Crystal; Symmetry; System; Functional; Remark; Result
MgSn2O3; Pnma; -; r²SCAN with HSE06 band edges; -; "p-type doping limit above the VBM -0.10 eV; n-type doping limit (E_CBM − E_F) 0.41 eV"
BeZnSn2As4(101) surface; I-42m, No. 121; terminated by a half-occupied layer of Zn, with As beneath; r²SCAN; -; vertical relaxation of surface zinc (negative towards the centre of the slab) -0.91 Å
NiAs-type PtBi; P63/mmc; (0001) surface, ending in half a plane of Bi over Pt; r²SCAN; -; isotropic surface stress f (tensile positive) 1.9 N/m
La4N2Se3; C2/c; C on N's site; r²SCAN+rVV10 with HSE06 band edges; -; emission linewidth at 300 K for hole capture by the -1 charge state 0.36 eV
SrMgP3O2N5; P21/c; C on N's site, site 4e at 0.32 0.02 0.7, in the growth that favours it most; r²SCAN with HSE06 band edges; -; "formation energy in the +1 charge state with the Fermi level at the valence band maximum 1.67 eV; formation energy in the 0 charge state with the Fermi level at the valence band maximum 2.34 eV; formation energy in the -1 charge state with the Fermi level at the valence band maximum 4.56 eV"
La2ZnPtO6; P21/c; interstitial H; r²SCAN with HSE06 band edges; -; "zero-phonon transition energy for hole capture by the q = -1 defect 2.19 eV; reorganization energy for hole capture by the q = -1 defect 1.10 eV; free-to-bound emission peak (radiative hole capture, initial q = -1) 1.09 eV; emission linewidth at 300 K for hole capture by the -1 charge state 0.66 eV"
cubic yttrium sesquioxide; -; complex formed by an Al atom occupying an Y lattice site and a H interstitial defect (Al_Y–H_i); PBE0; -; "binding energy E_b for Al_Y (q = +1) + H_i (q = +1) ⇌ (Al_Y-H_i) (q = +2) (positive if bound) 0.38 eV; binding energy E_b for Al_Y (q = 0) + H_i (q = +1) ⇌ (Al_Y-H_i) (q = +1) (positive if bound) 0.59 eV; binding energy E_b for Al_Y (q = 0) + H_i (q = -1) ⇌ (Al_Y-H_i) (q = -1) (positive if bound) -0.09 eV"
Cu2ZnSiTeS3(110) surface; Cm, No. 8; terminated by a half-occupied layer of Zn, with Te beneath, from the bulk band edges; HSE; -; electron affinity (EA) 2.97 eV
SrHf(AsO4)2(101) surface; C2/m, No. 12; terminated by 2 O, with 2 O and As beneath, from the bulk band edges; HSE; -; VBM depth below vacuum 8.68 eV
UH8C14O6(111) surface; C2/m, No. 12; O-terminated, with H beneath, from the bulk band edges; HSE; -; VBM depth below vacuum 6.95 eV
Mg2Ta2O7(001) surface; P-1, No. 2; O-terminated, with O and Ta beneath, from the bulk band edges; r²SCAN; -; VBM depth below vacuum 8.14 eV
TiCr3Al2C2; P3m1; (0001) surface, ending in Ti over C; r²SCAN; -; work function 4.69 eV
Cu2MgSnS4; I-42m; Cu vacancy, in the growth that favours it most; r²SCAN with HSE06 band edges; -; formation energy (E_F = E_g/2) 0.64 eV
Si3N4; -; Ag migration by the interstitial mechanism, β-phase, charge +1; CCSD(T) embedded in RPA+; this method missed its lab check; activation energy for migration along [0 0 1] 0.05 eV
Na2CaP2S6·8H2O(10-1) surface; C2/c, No. 15; terminated by 4 H, with S beneath; r²SCAN+rVV10; -; surface energy σ 0.28 J m-2
W0.738Mo0.262S2; P63/mmc, No. 194; disordered solid solution; r²SCAN+rVV10; -; "average nearest-neighbor distance d(W–S) 2.40 Å; average nearest-neighbor distance d(Mo–S) 2.41 Å"
BaV2F12; C2; (001) surface, ending in F over F and F; r²SCAN+rVV10; -; surface energy σ 0.08 J m-2
Hf2ZrN4(001) surface; Cmcm, No. 63; terminated by a half-occupied layer of ZrN, with N beneath, from the bulk band edges; r²SCAN; -; electron affinity (EA) 4.81 eV
CaCo2F6(11-20) surface; P-31m, No. 162; terminated by 2 F, with F beneath, from the bulk band edges; r²SCAN+U; -; electron affinity (EA) 3.16 eV
PuOCl2; Immm; -; r²SCAN+rVV10; -; "layer exfoliation energy 14.6 meV Å⁻²; energy per atom required to isolate a layer from the bulk 64 meV atom⁻¹; monolayer ionization potential 6.61 eV"
Pd2Be(103) surface; I4/mmm, No. 139; Pd-terminated, with Be beneath; r²SCAN; -; vertical relaxation of surface palladium (negative towards the centre of the slab) -0.04 Å
B0.964Sb0.036N; P63/mmc, No. 194; disordered solid solution; r²SCAN+rVV10; The cell didn't keep the structure that is given, since its atoms moved up to 1.2 Å from their sites, so its values are those of a distorted form; "enthalpy of mixing 24.1 meV atom⁻¹; Ω (regular solution model) 1.401 eV per shared site; crystallographic density D_x 2.46 g/cc; relative volume of mixing ΔV_mix/V_Vegard 6.3 %"
Tm3FeSi3; C2/m, No. 12; neutral Tm vacancy (VTm), 4i site at (0.25, 0, 0.23), Tm-rich conditions; r²SCAN; -; formation energy 3.47 eV
Sr3BiO6(11-23) surface; R-3, No. 148; O-terminated, with 2 O beneath; r²SCAN; -; work function 4.36 eV
Hf6C5O(10-1) surface; C2/m, No. 12; Hf6C5O-terminated, with Hf6C5O beneath; r²SCAN; -; surface energy σ 1.81 J m-2
Zr2V3Ru(0001) surface; P63/mmc, No. 194; Zr-terminated, with Ru beneath; r²SCAN; -; work function 3.23 eV
HfTiN(110) surface; Cmmm, No. 65; terminated by a half-occupied layer of N, with Hf beneath; r²SCAN; -; isotropic surface stress f (tensile positive) 0.9 N/m
alumotantite (aluminum orthotantalate); -; W atom occupying a Ta lattice site (WTa); r²SCAN with HSE06 band edges; -; "number of singly occupied orbitals in the +1 charge state 0.00; number of singly occupied orbitals in the 0 charge state 1; number of singly occupied orbitals in the -1 charge state 2; number of singly occupied orbitals in the -2 charge state 3"
ordered Sc2Se0.5S2.5; C2/m, No. 12; Se vacancy (VSe), defect formation energy minimized over growth conditions; r²SCAN with HSE06 band edges; further charges may be stable; formation energy (E_F = E_g/2) 1.13 eV
Nb5Se4; I4/m; (310) surface, ending in Se over Nb, Se and Nb; r²SCAN; -; work function 3.89 eV
ordered Hf0.5Zr0.5O2; Pc, No. 7; complex formed by a Ga atom occupying a Hf lattice site and a W atom occupying a Hf lattice site (GaHf–WHf), ordered alloy structure; HSE; "some electrons of Ga_Hf–W_Hf(-4) may be the host's own; a level of Ga_Hf–W_Hf may be missing"; "transition level (4-/2-) above E_v 5.13 eV; transition level (4-/2-) below E_c 0.46 eV"
Bi3InO6; R-3; Fe on In's site, site 3a at 0 0 0; r²SCAN with HSE06 band edges; further charges may be stable; "number of singly occupied orbitals in the +2 charge state 3; number of singly occupied orbitals in the +1 charge state 4; number of singly occupied orbitals in the 0 charge state 5; number of singly occupied orbitals in the -1 charge state 4"